DFT results

DD-PBE0 on HSE06 geometries predicts that a niobium–oxygen defect pair (Nb(Hf)–O(i)) in m-HfO2 (q = 0, S = 1/2, approximately C1 symmetry) (remark: this charge is never the stable one) has a total spin-up minus spin-down population of the Hf atoms of -0.04 electrons, a total spin-up minus spin-down population of the Nb atoms of 0.00 electrons and a total spin-up minus spin-down population of the O atoms of 1.04 electrons.